Computed values

formula, space group, case, theory, result
SnSiO4, Cmmm, "+1% uniaxial strain along [100], other dimensions held", PBE, "wavenumber of the lowest-lying optical phonon at the Brillouin zone centre (negative if imaginary) 150.3 cm⁻¹; relative permittivity εr (electronic contribution, averaged over directions) 4.205"
Zr2TiMoN4, I-4m2, -2% biaxial strain in the (001) plane, r²SCAN, average volume per atom 10.6 Å³/atom